the gas-phase dissociative electron attachment e⁻ + SnH(NMe2) → Sn(NMe2)⁻ + H | r²SCAN-D4//ωB97X-D3(BJ) (remark: not checked against measurements) | thermochemical threshold at 0 K 1.89 eV